Calculated properties

r²SCAN+rVV10 predicts that a substitutional tantalum impurity at the hafnium site (Ta_Hf) (next to 6 Te) in Hf₂ZrSeTe₅ (P3m1, No. 156) (1 in 8) (remark: doubtful: it includes the strain energy of another functional's geometry) has a substitution energy E_sub of 2.0 eV. DFT-r2SCAN predicts that neutral scandium on the tin site (Sc_Sn) (site 1 of 2) in ScPt₁₂Sn₃ (P4/mmm, No. 123) (32-atom cell, from the pure elements) has an E_form of -2.9 eV. DFT (LDA) gives the (010) surface of Sc2CoSiGe (C2/m) (7.8 Å film) a work function of 4.2 eV. DFT-r2SCAN predicts that the (010) surface of Ag2GeS3 (P21/c) (9.7 Å film) has an EA of 4.2 eV. AM05 gives HfTi₃Mo₄C₈ (P2/m, No. 10) a DOS within ~0.4 eV of E_F of 0.345 states/eV per atom. DFT-PBEsol predicts that the (100) IrAgGe₂ surface (Pmn2₁, No. 31) (5.5 Å film) has a surface formation energy of 1.1 J/m². DFT-PBEsol gives a neutral cobalt vacancy (V_Co) in shandite-type Co₃Sn₂Se₂ (28-atom cell) (remark: doubtful) a total magnetization of the cell of 0.000 μ_B. PET-OMat-S (machine-learned potential) predicts that a neutral Sr vacancy in SrCuCrS3 (P21/m) (24-atom cell, from the pure elements) has an E_form of 4.1 eV. DFT-r2SCAN predicts that a substitutional sulfur impurity at the iodine site (S_I) (site 2 of 4) in RaI₄ (P1̄, No. 2) (1 in 24) has a total magnetization of the cell of 1 μ_B and a maximum site-projected spin moment of 0.315 μ_B. DFT-r2SCAN predicts that NbMo₂Al₁₂ (Cm, No. 8) has a volumetric mass density of 4.198 g cm⁻³, an average distance from each atom to its closest neighbor of 2.638 angstrom, a unit cell dimension a of 5.256 angstrom, a b-axis length of 17.83 angstrom, a c-axis length of 5.207 angstrom and a conventional-cell β of 99.39 degrees. DFT-r2SCAN predicts that the (010) surface of Na2PtS2 (Immm) (6.6 Å film) has an EA of 3.2 eV. DFT-r2SCAN predicts that MgAu₂Sn (Fm3̄m, No. 225) has a DOS within ~0.2 eV of E_F of 0.261 states/eV per atom and an avg. Fermi velocity v_F of 11.79 10⁵ m/s.